Q: What does r²SCAN give for ScRhPtGa [I-4m2]?
A: The Pt-site V_zz is 12.5 ×10²¹ V/m² and the platinum electric field gradient (EFG) asymmetry parameter is 0.00.

Q: What does r²SCAN with spin–orbit coupling give for trigonal FeIrBr6 (iron iridium bromide) [P-31c]?
A: The MCA constant is -0.028 MJ/m³ and the magneto-crystalline anisotropy energy E_MCA is -0.037 meV per magnetic atom.

Q: What does r²SCAN+rVV10 give for orthorhombic BaSbI [Cmcm]?
A: The antimony electric field gradient (EFG) asymmetry parameter is 0.03.

Q: What does r²SCAN+rVV10 with HSE06 band edges give for F on O's site in Ba2OTe [P4/nmm] (in the growth that favours it most) (remark: further charges may be stable)?
A: The formation energy for E_F in the middle of the band gap is -1.35 eV.

Task: estimate the r²SCAN result for the 197Au Mössbauer spectrum of AuInGa4 [C2/m].
Answer: Mössbauer quadrupole splitting of gold -1.46 mm/s, Au-site V_zz -13.6 ×10²¹ V/m² and gold electric field gradient (EFG) asymmetry parameter 0.26

Q: What does r²SCAN with spin–orbit coupling give for electrons in W3MoSe4S4 [P3m1] (remark: The undoped crystal's own electrons and holes change the coefficient by 10 μV/K or more up to 10¹⁸ per cm³ at 900 K, and the second set's often at heavier doping and lower temperature too. Those values hang on the gap, and on giving electrons and holes the same relaxation time. r2SCAN usually makes a gap too narrow. HSE06 gives these bands a gap of 0.95 eV)?
A: The maximum S²σ/τ at 600 K for abs(S) ≥ 100 μV/K is 20 ×10¹⁰ W/(m K² s).

Task: estimate the r²SCAN with spin–orbit coupling result for hexagonal K3Mo2Br9 (potassium molybdenum bromide) [P63/m].
Answer: MCA constant 0.0037 MJ/m³ and magneto-crystalline anisotropy energy E_MCA 0.0050 meV per magnetic atom

Q: What does HSE06 give for a native boron interstitial (B_i) in γ-bismuth triborate?
A: The (3+/1+) charge transition level above the VBM is 3.26 eV and the (3+/1+) charge transition level below the CBM is 1.68 eV.